First-principles data

With r²SCAN-D4//ωB97X-D3(BJ), we obtain for the gas-phase dissociative electron attachment e⁻ + ZrCp(NMe2)2 → Zr(NMe2)2 + Cp⁻ (remark: not checked against measurements; a ground state's spin is unsure) a reaction threshold energy from thermochemistry at 0 K of 2.57 eV.
With HSE06, we obtain for titanium at the hafnium position paired with an oxygen monovacancy in baddeleyite-type hafnium oxide (charge +1, spin 1/2, on the O site with 3 Hf at a mean 2.08 Å, about C1 symmetry, nucleus: Hf with 7 O at 2.04 to 2.24 Å, 3.43 Å from the atom with the most spin) (remark: hardly checked against measurements for such a metal; the isotropic part lacks core polarization) a hafnium-177 hyperfine interaction tensor eigenvalue closest to zero of 5.41 MHz, a hafnium-177 hyperfine interaction tensor eigenvalue with the middle absolute value of 5.72 MHz and a largest-magnitude principal value of the ¹⁷⁷Hf hyperfine tensor of 6.30 MHz.
With rev-vdW-DF2, we obtain for the reaction CHOH* → CH* + OH* on Ni/Si-terminated NiSi(111) a length of the breaking C-O bond in the transition state of 1.83 Å, a ν‡ (magnitude of the imaginary frequency, fixed slab) of 406 cm^-1, a net adsorbate charge at the transition state from Bader analysis of -1.65 e and a ΔE<sub>ZPE</sub>‡ for the forward reaction of -0.05 eV.
Calculations on an O atom (bonded to 1 In and 2 Ga; 3.64 Å from the defect) at an O vacancy holding one H (charge +1; as H on metal; the missing O was bonded to 4 In; nearest metals In at 2.2 Å, In at 2.3 Å, In at 2.4 Å, In at 2.5 Å and In at 3.7 Å) in amorphous In-Ga mixed oxide with a molar In-to-Ga ratio of 1:1 with r²SCAN (remark: such values missed their lab check; a learned potential made the glass) yield a ¹⁷O quadrupole coupling constant (C_Q) of 4.52 MHz and an asymmetry parameter η of the electric field gradient tensor of 0.06.
Calculations on the gas-phase dissociative electron attachment e⁻ + TiCp(OMe)2 → TiCp(OMe) + OCH3⁻ with r²SCAN-D4//ωB97X-D3(BJ) (remark: not checked against measurements) yield a reaction threshold energy from thermochemistry at 0 K of 2.99 eV.
With r²SCAN, we obtain for near-interfacial V_O defect with one H atom added, a-SiO<sub>2</sub> on a-InGaZnO<sub>4</sub> (depth in a-InGaZnO<sub>4</sub> = 6.3 Å, relative to interface 2) (remark: one site in one model; the passivant doesn't stay bonded at the defect; this method missed its lab check) an O–H interatomic distance, q = +3 of 0.968 Å, a harmonic ν(O-H) at charge state +3 of 3700 cm^-1, an O-H stretch wavenumber with anharmonic correction, charge +3 of 3516 cm^-1, a harmonic O–deuterium stretch wavenumber, q = +3 of 2694 cm^-1 and an anharmonic fundamental O–²H stretch wavenumber, charge state +3 of 2596 cm^-1.
Calculations on the extrinsic stacking fault on (111) in InAs (F-43m) (repeated every 56 Å) with r²SCAN (remark: not checked against measurements; a shift away from the gap comes only from the repetition) yield a calculated decrease in band gap of -0.003 eV, a VBM shift relative to the perfect crystal of 0.008 eV and a ΔE<sub>c</sub> relative to the perfect crystal (positive = higher in energy) of 0.011 eV.
Calculations on gaseous BMe(CH2tBu) (name: methyl(neopentyl)boron) with ωB97M-V//ωB97X-D3(BJ) (remark: not checked against measurements) yield an adiabatic electron affinity E<sub>ea</sub> of 0.22 eV.